Formula; Case; Method; Remark; Result
an interstitial N2 molecule in amorphous Ga-Zn oxide (Ga:Zn = 2:1); at a site beside a void where it rests at charge 0 as an N2 molecule, with N bonded to no metal, and N bonded to no metal, Fermi level at the conduction band minimum, against N2 gas; HSE06 hybrid DFT; "a learned potential made the glass; not checked against measurements; without dispersion; one site in one model"; formation energy of the defect in the 0 charge state 0.34 eV
O_i in low-density a-InGaZnO₄ (ρ = 5.24 g/cm³); at a site where it rests at charge 0 as a peroxide ion, with O bonded to Ga at 1.94 Å, Ga at 1.97 Å, and O bonded to Zn at 1.97 Å, In at 2.34 Å, Fermi level at the conduction band minimum, against ½O2; HSE06 hybrid DFT; "a learned potential made the glass; not checked against measurements, and a related check on crystals missed; one site in one model; includes a lasting rearrangement of the glass"; formation energy of the defect in the -2 charge state -0.83 eV
cyclo[CH₂CH₂CH₂CHCHCH](ads) on Ru(0001); -; rev-vdW-DF2; this method missed its lab check; energy of formation from CH₄(g) and H₂(g) 3.72 eV
CH3C(O)N adsorbed on Cu(111); -; optB88-vdW//rev-vdW-DF2; the same calculation in rev-vdW-DF2 missed its lab check; ΔE_form (ref. CH₄(g), NH₃(g), H₂O(g), H₂(g)) 2.59 eV
atomic C adsorbed on Si-terminated tetragonal WSi2(112); -; RPBE//rev-vdW-DF2; "the same calculation in rev-vdW-DF2 missed its lab check; the surface itself rearranges"; energy of formation from CH₄(g) and H₂(g) 2.46 eV
a-InGaZnO (In:Ga:Zn = 1:2:1) with one O atom replaced by N; threefold O site in the pristine host with Ga at 1.86 Å and In at 2.06 and 2.16 Å, EF = EC, ½N₂ and ½O₂ as references; r2SCAN meta-GGA; "a learned potential made the glass; not checked against measurements, and a related check on crystals missed; a single hole may be bound too weakly; one site in one model; may include the glass's own relaxation"; formation energy of the defect in the 0 charge state 4.58 eV
oxygen adatom on silicon-precovered molybdenum (110) (16.9 × 10¹⁴ Si atoms/cm²); 1.12 nm² of surface per periodic cell; rev-vdW-DF2; "this method missed its lab check on clean surfaces; the surface itself rearranges; the layer rearranges into a higher form than its reference, and a lower one may exist"; "energy of formation from H₂O(g) and H₂(g) -1.06 eV; change in adsorption energy relative to the clean surface (positive = weaker binding) 0.77 eV"
a-InGaZnO (In:Ga:Zn = 4:1:1) with one O atom replaced by Cl; former O site (4 × In, originally 2.13, 2.18, 2.26, 2.32 Å), EF at CB edge, vs. 1/2 Cl₂ and 1/2 O₂; DD-PBE0; "a learned potential made the glass; not checked against measurements; one site in one model; may include the glass's own relaxation"; formation energy of the defect in the +1 charge state 2.24 eV